First-principles data

compound, system, theory, remark, result
Zr impurity in the Σ5 (001) twist GB of fcc Cu, "segregation site: most compressed Cu, boundary area per solute atom = 0.64 nm²", r²SCAN, this method missed its lab check, impurity segregation energy with respect to the substitutional position in bulk Cu (negative = attractive) -0.86 eV
Ru at the Cu(111)/TiN(111) coincidence interface with N-terminated TiN, "one solute per 0.66 nm² of interface, lattice-matched at 4:3 surface cells with a 30° twist, mismatch strain of -2.4% and -2.4% taken up by TiN", r²SCAN, "not checked against measurements; an idealized interface, with no sites tried inside the TiN; the two sides sheared, so it depends on the coverage", "impurity segregation energy from substitutional solution in bulk copper, energetically most favourable site (negative if bound) -0.08 eV"
S at the Cu(111)/C-terminated 3C-SiC(-1-1-1) coincidence interface, "substitutional at the most loosely packed Cu site, 0.72 nm² per solute, 13:9 supercell matching, rotation 13.9°, in-plane strain in SiC of -1.4% and -1.4%", r²SCAN, "not checked against measurements; an idealized interface, with no sites tried inside the SiC", impurity segregation energy with respect to the substitutional position in bulk Cu (negative = attractive) 0.01 eV
Pd at the coincidence interface of Cu(111) with β-Si3N4(0001), "most stable interstitial site, one solute atom per 0.50 nm², matched at 9:1 surface cells, rotated by 0°, Si3N4 strained by -0.3% and -0.3%", r²SCAN, "not checked against measurements; an idealized interface, with no sites tried inside the Si3N4", impurity segregation energy with respect to the substitutional position in bulk Cu (negative = attractive) 0.92 eV
Mg at the coincidence interface of Cu(111) with Ta-terminated WC-type TaN(0001), "one solute atom per 0.66 nm², matched at 4:3 surface cells, rotated by 30°, TaN strained by -0.6% and -0.6%", RPBE, "not checked against measurements; an idealized interface, with no sites tried inside the TaN", "impurity segregation energy from substitutional solution in bulk copper, energetically most favourable site (negative if bound) -0.08 eV"
Cl at the Cu(111)/α-Al2O3(0001) coincidence interface with Al-terminated α-Al2O3, "substituting for Cu 0.3 Å from the interface plane, one solute atom per 0.72 nm², matched at 13:4 surface cells, rotated by 13.9°, Al2O3 strained by -4.2% and -4.2%", r²SCAN, "not checked against measurements; an idealized interface, with no sites tried inside the Al2O3; the cell's two interfaces act on each other across the thin layer", impurity segregation energy with respect to the substitutional position in bulk Cu (negative = attractive) -1.42 eV
Co at the coincidence interface of Cu(111) with bcc Ta(110), "substituting on the most open Cu site, one solute atom per 0.78 nm², matched at 14:10 surface cells, rotated by 10.2°, Ta strained by 3.1% and -2.7%", r²SCAN, "not checked against measurements; an idealized interface, with no sites tried inside the Ta", impurity segregation energy with respect to the substitutional position in bulk Cu (negative = attractive) -0.23 eV
Al-segregated Cu(111)/Ru(0001) coincidence interface, "A = 0.72 nm² per solute, coincidence lattice of 13:12 surface meshes, azimuthal rotation 16.1°, Ru strained by -2.7% and -2.7%", r²SCAN, "not checked against measurements; an idealized interface, with no sites tried inside the Ru", "impurity segregation energy from substitutional solution in bulk copper, energetically most favourable site (negative if bound) -0.37 eV"